| Formula | Theory | Remark | Activation energy (Ea) relative to the adsorbed reactant state [eV] | Apparent activation energy relative to the gas-phase reactant [eV] |
|---|---|---|---|---|
| bond scission of adsorbed RhCl(CO)2 that gives Rh(CO)2* and Cl* on rhodium (100) | optB88-vdW//rev-vdW-DF2 | the same calculation in rev-vdW-DF2 missed its lab check; it probably has a faster way to split | 0.10 | -3.88 |